Simulation summary

## reaction of adsorbed cyclo[C(CHCH₂)CHCHCHCH] with adsorbed O to adsorbed cyclo[C(CHCH)CHCHCHCH] and OH on Rh(100)
harmonic transition-state theory on rev-vdW-DF2 results
remark: this method missed its lab check on barriers
common logarithm of the rate constant of the forward reaction in s⁻¹ per site, at 200 °C and unit coverages: 1.5
common logarithm of the rate constant of the forward reaction in s⁻¹ per site, at 300 °C and unit coverages: 3.4
common logarithm of the rate constant of the forward reaction in s⁻¹ per site, at 400 °C and unit coverages: 4.8
log10 of the reverse rate coefficient in s⁻¹ per surface site at 300 °C, for unit coverages of the reacting species: 3.6

## reaction N₂H₄* + I* → NH₂NH* + HI* on Mo(321) precovered with 5.4 I per nm², in-plane cell area 1.11 nm²
harmonic transition-state theory on rev-vdW-DF2 results
remark: this method missed its lab check on clean surfaces' barriers; the layer rearranges into a higher form than its reference, and a lower one may exist
common logarithm of the rate constant of the forward reaction in s⁻¹ per site, at 200 °C and unit coverages: 0.1
common logarithm of the rate constant of the forward reaction in s⁻¹ per site, at 300 °C and unit coverages: 2.4
common logarithm of the rate constant of the forward reaction in s⁻¹ per site, at 400 °C and unit coverages: 4.0
log10 of the reverse rate coefficient in s⁻¹ per surface site at 300 °C, for unit coverages of the reacting species: 9.1

## the reaction Ru(C2H5)Cp(CO)2* → RuCp(CO)2* + C2H5* on Ru(0001) precovered with 7.5 CO per nm², 1.59 nm² cell
harmonic transition-state theory on r2SCAN+rVV10//rev-vdW-DF2 results
remark: the same calculation in rev-vdW-DF2 missed its lab check on clean surfaces' barriers; may be too fast, as any rise to the separated fragments isn't counted
200 °C forward rate constant, log10(k/s⁻¹): 8.6
300 °C forward rate constant, log10(k/s⁻¹): 9.3
400 °C forward rate constant, log10(k/s⁻¹): 9.8
log10 of the reactive sticking coefficient at 300 °C, neglecting site blocking by the layer: 0.0

## the reaction Ir(C2H4)2(Cp)* → Ir(C2H4)(Cp)* + C2H4* on Ir(100)
harmonic transition-state theory on rev-vdW-DF2 results
remark: this method missed its lab check on barriers
200 °C forward rate constant, log10(k/s⁻¹): -0.5
300 °C forward rate constant, log10(k/s⁻¹): 2.2
400 °C forward rate constant, log10(k/s⁻¹): 4.1
log10 of the reactive sticking coefficient at 300 °C: -1.3